First-principles data

clean C54 TiSi2(001) surface, intact adsorbed HBr, θ = 0.64 nm⁻²
functional: r2SCAN on r2SCAN+rVV10 geometries
remark: the thin slab distorts; the surface is metastable, as it has a lower form; at best metastable, as a reacted form is lower
adsorbate-modified work function: 3.52 eV

a-InGaZnO4 cooled at a rate of 270 × 10¹² K/s, In atom (with a share of the trapped electrons; neighbours O at 2.20, 2.23 and 2.25 Å; nearest metal Zn at 2.69 Å; 4.03 Å from the defect) at interstitial H (charge -1; as a hydroxyl; nearest metals Zn at 2.5 Å, Ga at 2.8 Å, In at 2.9 Å, Zn at 3.0 Å and Ga at 3.1 Å)
functional: HSE06 on r2SCAN geometries
remark: such values missed their lab check, which had only other elements; a learned potential made the glass; metals trap two of the electrons, and in HSE06 such forms are almost never as stable as charge +1; includes a lasting rearrangement of the glass
nuclear quadrupole interaction constant C_Q(¹¹⁵In): -413 MHz
asymmetry ηQ of the quadrupole coupling tensor: 0.28